First-principles data

InGaS3 (R3c) / r2SCAN meta-GGA (remark: doubtful: it includes the strain energy of another functional's geometry) / ΔHf -0.67 eV/atom
scheelite-type lutetium vanadate (I41/a) / GGA-PBE / ΔHf -3.02 eV/atom
ZrHfCN (R3m) / SevenNet-0 (machine-learned potential) / ΔHf -1.41 eV/atom
copper iron diselenide (CuFeSe2) (P4/nmm) / rev-vdW-DF2 / ΔHf -0.18 eV/atom